DFT results

With r2SCAN, we obtain for ScIrGe (Pnma) a mean Bader basin volume (Sc) of 10.6 Å³, a mean Bader basin volume (Ir) of 23.3 Å³ and a mean Bader basin volume (Ge) of 16.0 Å³.
With r2SCAN, we obtain for Sr2Ga2Al (C2/m, #12) a mean Bader basin volume (Sr) of 22.1 Å³, a mean Bader basin volume (Ga) of 37.6 Å³ and a mean Bader basin volume (Al) of 22.6 Å³.
With r2SCAN, we obtain for ScPd4Au5 (P-1) a mean Bader basin volume (Sc) of 9.9 Å³, a mean Bader basin volume (Pd) of 16.2 Å³ and a mean Bader basin volume (Au) of 18.1 Å³.
With r2SCAN, we obtain for Mn2Fe3 (P4/mmm, #123) a mean Bader basin volume (Mn) of 12.6 Å³ and a mean Bader basin volume (Fe) of 12.9 Å³.
Calculations on PtZnSn (F-43m, #216) with r2SCAN yield a mean Bader basin volume (Pt) of 24.4 Å³, a mean Bader basin volume (Zn) of 14.1 Å³ and a mean Bader basin volume (Sn) of 20.1 Å³.
With r2SCAN, we obtain for Sr6Zn5Al (Cmmm, #65) a mean Bader basin volume (Sr) of 22.0 Å³, a mean Bader basin volume (Zn) of 36.5 Å³ and a mean Bader basin volume (Al) of 41.5 Å³.
Calculations on Sr6Sb2AsSe (P21/c) with r2SCAN+rVV10 yield a mean Bader basin volume (Sr) of 23.6 Å³, a mean Bader basin volume (Sb) of 66.5 Å³, a mean Bader basin volume (As) of 48.5 Å³ and a mean Bader basin volume (Se) of 44.3 Å³.
With r2SCAN, we obtain for BaZnIn2Sn (I4mm, #107) a mean Bader basin volume (Ba) of 28.8 Å³, a mean Bader basin volume (Zn) of 21.0 Å³, a mean Bader basin volume (In) of 27.8 Å³ and a mean Bader basin volume (Sn) of 33.7 Å³.
Calculations on Ca3Pd4In4 (Immm) with r2SCAN yield a mean Bader basin volume (Ca) of 14.5 Å³, a mean Bader basin volume (Pd) of 27.1 Å³ and a mean Bader basin volume (In) of 23.4 Å³.
With r2SCAN, we obtain for Fe5Co2 (I4/mmm, #139) a mean Bader basin volume (Fe) of 11.5 Å³ and a mean Bader basin volume (Co) of 11.6 Å³.
Calculations on Zr5InSn3 (P63/mcm) with r2SCAN yield a mean Bader basin volume (Zr) of 17.4 Å³, a mean Bader basin volume (In) of 23.9 Å³ and a mean Bader basin volume (Sn) of 29.7 Å³.
With r2SCAN+rVV10, we obtain for Tl3Nd2AcTe6 (C2/m, #12) a mean Bader basin volume (Tl) of 32.7 Å³, a mean Bader basin volume (Nd) of 21.8 Å³, a mean Bader basin volume (Ac) of 27.3 Å³ and a mean Bader basin volume (Te) of 46.1 Å³.
With r2SCAN, we obtain for Y4SiS3 (Pm-3m) a mean Bader basin volume (Y) of 15.5 Å³, a mean Bader basin volume (Si) of 32.5 Å³ and a mean Bader basin volume (S) of 27.6 Å³.
Calculations on MnSO3 (P2_1/c, #14) with r2SCAN+U yield a mean Bader basin volume (Mn) of 11.0 Å³, a mean Bader basin volume (S) of 13.7 Å³ and a mean Bader basin volume (O) of 14.3 Å³.
With r2SCAN, we obtain for Sr3InGa3 (C2/m, #12) a mean Bader basin volume (Sr) of 22.5 Å³, a mean Bader basin volume (In) of 31.8 Å³ and a mean Bader basin volume (Ga) of 34.9 Å³.
Calculations on Na2ZnFe(PO4)2 (P2_1/c, #14) with r2SCAN+U yield a mean Bader basin volume (Na) of 7.8 Å³, a mean Bader basin volume (Zn) of 9.4 Å³, a mean Bader basin volume (Fe) of 10.2 Å³, a mean Bader basin volume (P) of 2.8 Å³ and a mean Bader basin volume (O) of 14.1 Å³.
Calculations on CrCoAs (Pnma, #62) with r2SCAN yield a mean Bader basin volume (Cr) of 11.1 Å³, a mean Bader basin volume (Co) of 11.7 Å³ and a mean Bader basin volume (As) of 17.1 Å³.
With r2SCAN, we obtain for K3Sr2AmO6 (C2/m, #12) a mean Bader basin volume (K) of 19.7 Å³, a mean Bader basin volume (Sr) of 17.2 Å³, a mean Bader basin volume (Am) of 15.0 Å³ and a mean Bader basin volume (O) of 16.7 Å³.
Calculations on KHg2AlS4 (I222) with r2SCAN+rVV10 yield a mean Bader basin volume (K) of 21.4 Å³, a mean Bader basin volume (Hg) of 24.8 Å³, a mean Bader basin volume (Al) of 5.2 Å³ and a mean Bader basin volume (S) of 31.2 Å³.
With r2SCAN, we obtain for Hf5TaC4 (C2/m) a mean Bader basin volume (Hf) of 15.8 Å³, a mean Bader basin volume (Ta) of 11.4 Å³ and a mean Bader basin volume (C) of 13.5 Å³.
Calculations on BaRh3P2 (C2/m, #12) with r2SCAN yield a mean Bader basin volume (Ba) of 26.2 Å³, a mean Bader basin volume (Rh) of 17.2 Å³ and a mean Bader basin volume (P) of 17.2 Å³.
Calculations on Mg2Rh2In3 (C2/m) with r2SCAN yield a mean Bader basin volume (Mg) of 7.0 Å³, a mean Bader basin volume (Rh) of 27.5 Å³ and a mean Bader basin volume (In) of 22.8 Å³.
With r2SCAN, we obtain for Y3Cu2Ga4 (C2/m, #12) a mean Bader basin volume (Y) of 15.9 Å³, a mean Bader basin volume (Cu) of 19.5 Å³ and a mean Bader basin volume (Ga) of 22.2 Å³.
With r2SCAN+rVV10, we obtain for Rb3Au3Sb2 (R-3m, #166) a mean Bader basin volume (Rb) of 28.7 Å³, a mean Bader basin volume (Au) of 30.0 Å³ and a mean Bader basin volume (Sb) of 41.1 Å³.
With r2SCAN, we obtain for Sr2Pd3Ag (R-3m, #166) a mean Bader basin volume (Sr) of 18.4 Å³, a mean Bader basin volume (Pd) of 22.7 Å³ and a mean Bader basin volume (Ag) of 21.1 Å³.
With r2SCAN, we obtain for Zr5ZnSb9 (P4/n, #85) a mean Bader basin volume (Zr) of 15.8 Å³, a mean Bader basin volume (Zn) of 16.8 Å³ and a mean Bader basin volume (Sb) of 28.5 Å³.
Calculations on CuTe3 (R-3m, #166) with r2SCAN+rVV10 yield a mean Bader basin volume (Cu) of 13.8 Å³ and a mean Bader basin volume (Te) of 28.8 Å³.
Calculations on CuCdCr4O8 (I-4m2, #119) with r2SCAN+U yield a mean Bader basin volume (Cu) of 11.6 Å³, a mean Bader basin volume (Cd) of 15.4 Å³, a mean Bader basin volume (Cr) of 7.8 Å³ and a mean Bader basin volume (O) of 11.7 Å³.
Calculations on W2Cr (I4/mmm, #139) with r2SCAN yield a mean Bader basin volume (W) of 16.3 Å³ and a mean Bader basin volume (Cr) of 10.9 Å³.
Calculations on La2Rh4GeSb3 (P-4m2, #115) with r2SCAN yield a mean Bader basin volume (La) of 22.0 Å³, a mean Bader basin volume (Rh) of 20.7 Å³, a mean Bader basin volume (Ge) of 17.5 Å³ and a mean Bader basin volume (Sb) of 22.0 Å³.
Calculations on BaCuMnTe3 (Cmcm, #63) with r2SCAN+rVV10 yield a mean Bader basin volume (Ba) of 27.1 Å³, a mean Bader basin volume (Cu) of 15.1 Å³, a mean Bader basin volume (Mn) of 13.7 Å³ and a mean Bader basin volume (Te) of 36.9 Å³.
Calculations on Ni5Ga3Si2 (Cmcm, #63) with r2SCAN yield a mean Bader basin volume (Ni) of 11.6 Å³, a mean Bader basin volume (Ga) of 12.9 Å³ and a mean Bader basin volume (Si) of 12.8 Å³.